Simulation summary

Pb4SnSSe4 [I4/m], (100) surface, 4.8 Å film
functional: r2SCAN meta-GGA
electron affinity: 4.13 eV

M'-YTaO4 [P2/c], In_Ta defect, substitution level 1/4
functional: r2SCAN meta-GGA
remark: doubtful
largest on-site spin moment: 0.693 Bohr magnetons

In2Ga2SSe3 [P1]
functional: TM
calculated maximum gap around the Fermi energy: 0.851 eV
calculated energy gap between occupied and unoccupied states: 0.851 eV

Pb6Cd2SeTe7 [Pm]
functional: rev-vdW-DF2
calculated maximum gap around the Fermi energy: 0.459 eV
calculated energy gap between occupied and unoccupied states: 0.459 eV

Mg3Co4Si4 [I-43m], Cd_Mg defect, substitution level 1/12
functional: HSE06 hybrid DFT
electronic density of states near the Fermi level (within about 0.4 eV): 0.287 states/eV per atom

Ni3Pt5Si4 [I-42m]
functional: PET-OMat-S (machine-learned potential)
Debye temperature (elastic): 268.1 K

ordered In1.5Ga0.5S3 [P1]
functional: HSE03
remark: doubtful: it includes the strain energy of another functional's geometry
mixing energy relative to Ga2S3 and In2S3 in the Cc structure: 10.8 meV atom⁻¹

HfMnIr2 [Pmmm], v_Ir (q = 0) defect (site 2 of 2), supercell of 32 atoms
functional: DFT (PBEsol)
electronic density of states near the Fermi level (within about 0.4 eV): 0.566 states/eV per atom
cell spin magnetic moment: 0.000 Bohr magnetons
largest on-site spin moment: 3.373 Bohr magnetons

AgIn3Sb2Te2 [P-4m2], Al_In defect (next to 2 Sb and 2 Te), substitution level 1/12
functional: HSE06 hybrid DFT
energy of substitution: -0.14 eV

A15 V3Al, In_Al defect, 12.5% In substitution
functional: DFT (PBEsol)
electronic density of states near the Fermi level (within about 0.4 eV): 1.440 states/eV per atom

Co2AgAl2 [R3m], Pb substituting for Al (next to 3 Ag, 6 Al and 3 Co), 1 in 14
functional: WC
electronic density of states near the Fermi level (within about 0.4 eV): 0.822 states/eV per atom
spin polarisation near the Fermi level: -40.28 %
cell spin magnetic moment: 12.89 Bohr magnetons
largest on-site spin moment: 1.595 Bohr magnetons

beta-H2CoO2, 2D sheet, 1-layer
functional: PBEsol+DMFT
calculated E_gap: 2.24 eV

ordered Si0.5Sn0.5 [I-4m2]
functional: MGGAC
electronic density of states near the Fermi level (within about 0.4 eV): 0.037 states/eV per atom

Mg3Sc2Ru [P4/mmm], Li_Mg defect (next to 12 Mg), substitution level 1/27
functional: HSE12s
electronic density of states near the Fermi level (within about 0.4 eV): 0.354 states/eV per atom

Zr3Fe2Ir [P4/mmm], Ag_Ir defect, substitution level 1/4
functional: HSE06 hybrid DFT
electronic density of states near the Fermi level (within about 0.4 eV): 0.531 states/eV per atom
spin polarisation near the Fermi level: -2.70 %
cell spin magnetic moment: 11.13 Bohr magnetons
largest on-site spin moment: 2.821 Bohr magnetons

La2Rh3AlSi4 [P-4m2], neutral Rh vacancy (5-fold site), 30-atom cell, from the pure elements
functional: TM
remark: doubtful: it includes the strain energy of another functional's geometry
energy of formation: 2.25 eV